Formula	Case	Functional	ΔE_sub [eV]
A15 Nb₃In	Hf atom occupying an In lattice site (Hf_In), 1/8 substitution	HSE	-0.23